Computed values

1. ordered Ba0.5Sr0.5IrO3 in #156: r2SCAN meta-GGA heat of formation -1.78 eV per atom
2. Ga5Zn2Ag4 in #12, (110) slab, 8.7 Å slab: HSE06 hybrid DFT work function Φ 4.16 eV
3. SrPdSi in P213, Pt substituting for Pd, 1 in 16: SCAN+rVV10 (remark: doubtful: it includes the strain energy of another functional's geometry) substitutional energy -0.98 eV
4. UVC2 in Pnma, (100) surface, 13.8 Å film: DFT (PBEsol) magnetic moment per atom 0.14 μB per atom